Calculated properties

Formula	Symmetry	Theory	Result
tantalum nickel phosphide (Ta4NiP)	#97	r2SCAN	unscreened plasma energy of free electrons 3.32 eV; least unscreened plasma energy over polarisations 2.65 eV; lowest plasmon 21.45 eV; sunlight absorbed by an opaque piece 44 %; daylight through a 10 nm film 22 %; width of hyperbolic range 0.00 eV
magnesium copper germanide (Mg2CuGe2)	#12	r2SCAN	field gradient Vzz (Cu) 2.16 ×10²¹ V/m²; field gradient's asymmetry (Cu) 0.68; quadrupole coupling size (Cu) 11.5 MHz; highest NQR line (Cu) 6.17 MHz